Crystal  Case  Method  Remark  Result
Si occupying a single Zr vacancy 4.3 Å below the ZrSi2(021) surface with Si termination  axes c < a < b  rev-vdW-DF2  -  height h of Si above the top atoms of the bare surface -4.03 Å; off-site displacement of Si 0.70 Å; d_Si–Si (Si atom to closest Si) 2.37 Å; q_Bader(Si) 0.06 e; maximum host-atom displacement Δr_max 0.23 Å
Si-doped stepped Ir(211) (one dopant atom on the Ir site 4.6 Å below the surface)  -  rev-vdW-DF2  -  height h of Si above the top atoms of the bare surface -4.61 Å; off-site displacement of Si 0.02 Å; shortest Si–Ir distance 2.67 Å; q_Bader(Si) 0.91 e; maximum host-atom displacement Δr_max 0.05 Å
Si_Ru defect 4.6 Å below the Ru(10-10) surface  -  rev-vdW-DF2  -  height h of Si above the top atoms of the bare surface -4.62 Å; off-site displacement of Si 0.03 Å; shortest Si–Ru distance 2.63 Å; q_Bader(Si) 0.37 e; maximum host-atom displacement Δr_max 0.03 Å
Si_Pd defect 2.3 Å below the Pd(111) surface  -  rev-vdW-DF2  -  height h of Si above the top atoms of the bare surface -2.14 Å; off-site displacement of Si 0.12 Å; shortest Si–Pd distance 2.59 Å; q_Bader(Si) 0.76 e; maximum host-atom displacement Δr_max 0.09 Å
Si-doped stepped Mo(321) (one dopant atom on the Mo site 2.3 Å below the surface)  -  rev-vdW-DF2  -  height h of Si above the top atoms of the bare surface -2.37 Å; off-site displacement of Si 0.06 Å; shortest Si–Mo distance 2.60 Å; q_Bader(Si) -0.27 e; maximum host-atom displacement Δr_max 0.13 Å
Si in-diffusion saddle point for the Al termination of Al3Ta(110)  1.4 Si atoms/nm², between its most stable site on the surface and that 2.15 to 5 Å deep  rev-vdW-DF2  the saddle leads to a state with a displaced host atom  height h of Si above the top atoms of the bare surface -3.54 Å; shortest Si–Al distance 2.33 Å; shortest Si–Ta distance 2.67 Å; q_Bader(Si) -2.35 e
silicon interstitial in the subsurface region of θ-CuAl2(001) (Al-terminated)  1.4 Si atoms/nm², most stable site 2.15 to 4.3 Å deep  rev-vdW-DF2  a whole plane shifted sideways, so it may depend on the slab's size; metastable, as a structure with a displaced host atom lies lower  height h of Si above the top atoms of the bare surface -2.57 Å; shortest Si–Al distance 2.48 Å; shortest Si–Cu distance 2.50 Å; q_Bader(Si) -1.50 e
Si substituting for one Ni atom at a depth of 4.2 Å in Al/Ni-terminated NiAl(110)  -  rev-vdW-DF2  -  height h of Si above the top atoms of the bare surface -4.01 Å; off-site displacement of Si 0.14 Å; shortest Si–Al distance 2.57 Å; shortest Si–Ni distance 2.66 Å; q_Bader(Si) -1.46 e; maximum host-atom displacement Δr_max 0.20 Å
Si_Nb defect 4.6 Å below the Nb(110) surface  -  rev-vdW-DF2  -  height h of Si above the top atoms of the bare surface -4.59 Å; off-site displacement of Si 0.01 Å; shortest Si–Nb distance 2.82 Å; q_Bader(Si) -0.96 e; maximum host-atom displacement Δr_max 0.08 Å
Si_Cu defect 5.4 Å below the Cu(100) surface  -  rev-vdW-DF2  -  height h of Si above the top atoms of the bare surface -5.35 Å; off-site displacement of Si 0.01 Å; shortest Si–Cu distance 2.55 Å; q_Bader(Si) 0.14 e; maximum host-atom displacement Δr_max 0.05 Å